Calculated properties

compound  symmetry  theory  atomic volume [Å^3/atom]
BaScAuTe3  P21/m  r2SCAN meta-GGA  31.4